First-principles data

* amorphous In-Ga mixed oxide with a molar In-to-Ga ratio of 2:1, O atom (bonded to 1 In and 2 Ga; 2.62 Å from the defect) at an O vacancy holding two H (charge 0; as two H on metals; the missing O was bonded to 1 In and 2 Ga; nearest metals Ga at 2.0 Å, Ga at 2.1 Å, In at 2.4 Å, In at 2.9 Å and Ga at 3.6 Å): r2SCAN (remark: not checked against measurements; a learned potential made the glass; with the core hole its sign may differ) initial-state ΔBE(O 1s) vs. the O mean in the defect-free film 0.61 eV, initial-state O 1s core-level shift (CLS) from the same atom's binding energy in the pristine structure 0.07 eV
* vitreous LaAlO3, reaction La-O + CH3OH → La-OCH3 + H-O of one molecule with one La-O bond, typical La–O bond of 2.68 Å, with 6 O around the attacked La and 1 Al plus 3 La on the leaving O, at angles of 92°, 100° and 141° to the bond, after reaction: r²SCAN+rVV10 (remark: a learned potential made the glass; other bonds change too; the attacked bond doesn't fully break) q_Bader(attacked La) 2.18 e, Bader effective charge of the departing O atom -1.48 e, partial charge (Bader) on the molecule's O -1.40 e, q_Bader(transferred H) 0.62 e
* rhodium (Fm-3m), step edge parallel to [001] between (110) terraces, not reconstructed, height of one monolayer: PBEsol (remark: the same calculation in r2SCAN+rVV10 missed its lab check; not converged with the slab's thickness or the k-mesh; sensitive to numerical error, as the lowest step costs so little) ratio of this step's formation energy per unit length to that of the step along [1-10] 137.77
* amorphous In-Zn mixed oxide with a molar In-to-Zn ratio of 1:1, Zn atom (bonded to 4 O; 2.51 Å from the defect) at an O vacancy with one H 4.2 Å away (charge +1; as H on metal; the missing O was bonded to 3 In and 1 Zn; the metals nearest to the vacant site are In at 2.0 Å, In at 2.3 Å, In at 2.5 Å, Zn at 2.6 Å and Zn at 2.6 Å): LAK on r²SCAN geometries (remark: such values missed their lab check; a learned potential made the glass) ⁶⁷Zn C_Q 40.9 MHz